Within HSE06 hybrid DFT, O8Re2Yb in #164 is found to have a calculated minimum direct band gap of 1.10 eV, a calculated energy gap including spin-orbit interaction of 0.59 eV and a calculated spin-orbit-corrected direct band-gap energy of 0.59 eV.
NpO8Pb2Sr in #65 was studied in r2SCAN meta-GGA, where its average volume per atom equals 15.3 Å^3/atom.
GaPtSc2 in #11 was studied in r2SCAN meta-GGA, where its Ga 4p orbital occupancy per atom equals 2.7 and its centroid of the occupied Ga 4p PDOS (EF = 0) equals -2.30 eV.
SbScSe3 in #11 was studied in r2SCAN+rVV10, where its Sc 3d orbital occupancy per atom equals 1.6, its Sb 5s orbital occupancy per atom equals 1.9, its DOS-weighted average of E − E_VBM over occupied Sb 5s states equals -8.79 eV, its Sb 5p orbital occupancy per atom equals 2.5, its Se 4p orbital occupancy per atom equals 4.6 and its DOS-weighted average of E − E_VBM over occupied Se 4p states equals -3.02 eV.
Within r2SCAN meta-GGA, InNiRhTi in #216 is found to have an E_f of -0.53 eV/atom.
Within r2SCAN meta-GGA, MgTaNiIr in F-43m is found to have an E_f of -0.44 eV/atom.
Within r2SCAN meta-GGA, CaCu4Y in #44 is found to have an Y 4d orbital occupancy per atom of 2.3, a centroid of the occupied Y 4d PDOS (EF = 0) of -2.37 eV, a Cu 3d orbital occupancy per atom of 9.8 and a centroid of the occupied Cu 3d PDOS (EF = 0) of -3.14 eV.
Within r2SCAN+rVV10, Ag4Cl5Li in #156 is found to have an average volume per atom of 24.4 Å^3/atom.